Calculated properties

orthorhombic Ba4P3 (space group Pbam) | r2SCAN+rVV10 | bulk modulus 35 GPa
rhombohedral Cd2GaSbO6 (space group R3) | r2SCAN shifted to the HSE06 gap | calculated onset above band gap 0.77 eV | onset of direct absorption at 10 per μm 4.24 eV | direct absorption at 589 nm 0.00 per μm | efficiency of an ideal solar cell 0.5 μm thick by direct absorption 1.4 %
rhombohedral MnIn2PaO6 (space group R3) | r2SCAN+U | plasma frequency 1.42 eV | rms Fermi velocity 1.42 ×10⁵ m/s | resistivity times mean free path 87.2 ×10⁻¹⁶ Ω m² | lowest plasma frequency 1.39 eV | highest plasma frequency 1.47 eV | resistivity times mean free path along best axis 82.4 ×10⁻¹⁶ Ω m²
monoclinic Yb2AmNbO6 (space group Pc) | r2SCAN | states at Fermi level with spin-orbit coupling 1.04 per eV per atom
Np2VCl8 (space group C2/m) | r2SCAN+U+rVV10 | nearest neighbours (V–Cl) 2.49 Å | nearest neighbours (Np–Cl) 2.72 Å
Zr6Zn5Sn (space group Immm), 119Sn Mössbauer spectrum | r2SCAN | isomer shift against CaSnO3 or SnO2 (Sn) 1.66 mm/s | quadrupole splitting (Sn) 0.91 mm/s | field gradient Vzz (Sn) -10.9 ×10²¹ V/m² | field gradient's asymmetry (Sn) 0.21
Fr2ThSe3 (space group C2/m) | r2SCAN+rVV10 | energy above hull 0.0 meV/atom | density 6.53 g/cm³ | formation energy with spin-orbit coupling -1.760 eV/atom
monoclinic K4CePu3O12 (space group C2/m) | r2SCAN+U | volume 15.7 Å³ per atom